{"compound": "bilayer of GaSe-type In2SeTe (Te-In-In-Se from the bottom) on GaSe-type In2SeTe (Se-In-In-Te from the bottom) sliding from AbbA BaaB to AbbA CbbC stacking", "system": "sites lettered from the bottom, anions in capitals", "method": "optB86b-vdW", "remark": "not checked against measurements; sensitive to the choice of valence shells", "interlayer binding energy (in AbbA BaaB stacking) [meV/Å²]": 18.95, "interlayer sliding barrier for sliding away from AbbA BaaB stacking [meV per unit cell]": 23.83, "sliding barrier per area (out of AbbA BaaB stacking) [meV/Å²]": 1.583, "sliding energy barrier out of the AbbA CbbC stacking [meV per unit cell]": 19.73, "peak interlayer shear stress (out of AbbA BaaB stacking) [MPa]": 309}
{"compound": "insertion Ta(CH₃)₃Cl₂(g) + SiF₂(g) → Ta(SiF₂CH₃)(CH₃)₂Cl₂(g)", "method": "PW6B95-D3(BJ) on a saddle from the learned potential OrbMol-v2", "remark": "not checked against measurements; DFT didn't confirm this saddle", "saddle-point electronic energy on the singlet PES relative to the reactant asymptote [kJ/mol]": -21.0}